Calculated properties

1. InWO4 in Cmmm, orthorhombic, calculated at 300 K: r²SCAN+U 50% quantile of the κL-weighted phonon frequency distribution 90 cm^-1, 90% quantile of the κL-weighted phonon frequency distribution 217 cm^-1
2. MgPSeS2 in C2/m, monoclinic, conduction electrons: r²SCAN + SOC absolute Seebeck coefficient S(T = 300 K) at doping level N = 1e+18 cm⁻³ -543 uV/K, absolute Seebeck coefficient S(T = 300 K) at doping level N = 1e+19 cm⁻³ -346 uV/K, absolute Seebeck coefficient S(T = 300 K) at doping level N = 1e+20 cm⁻³ -166 uV/K, absolute Seebeck coefficient S(T = 300 K) at doping level N = 1e+21 cm⁻³ -48 uV/K
3. Ba2GeTe2Se2 in P21/m, holes: HSE06 + SOC peak τ-scaled power factor σS²/τ at 300 K 3.1 ×10¹⁰ W/(m K² s), peak τ-scaled power factor σS²/τ at 600 K 8.1 ×10¹⁰ W/(m K² s), peak τ-scaled power factor σS²/τ at 900 K 13 ×10¹⁰ W/(m K² s)
4. K2Mn3V2O8(OH)2 in C2/m, monoclinic: r²SCAN+U enthalpy of formation -2.14 eV/atom
5. PbMnO(BO3) in Pnma, orthorhombic: r²SCAN+U and HSE06 high-frequency relative permittivity 4.42, ionic dielectric constant ε_ion 10.6, optical index n 2.10, optical anisotropy Δn 0.179, reflectivity below the band gap 0.126, electronic polarizability αe 11.1 Å³ per formula unit
6. Cu2HgGeSe2S2 in Fmm2, orthorhombic, calculated at 300 K: r2SCAN 50% quantile of the κL-weighted phonon frequency distribution 25 cm^-1, 90% quantile of the κL-weighted phonon frequency distribution 87 cm^-1
7. CdAlSbTe in R3m, rhombohedral: r²SCAN+rVV10 Δa/a0 in percent at a ΔV/V0 of 1% 0.35, percent change in lattice parameter c per 1% change in volume 0.29
8. BiAu3O6 in C2/m, monoclinic: r2SCAN strongest infrared line wavenumber 656 cm^-1, intensity of the strongest IR band 1736 km/mol, total integrated IR intensity 4829 km/mol, maximum polar-mode LO frequency ωLO 703 cm^-1